First-principles data

The (0001) facet of β-Ge₃N₄ (space group #176) (6.2 Å film) was studied in WC (remark: doubtful: it includes the strain energy of another functional's geometry), where its surface energy equals 2.0 J/m².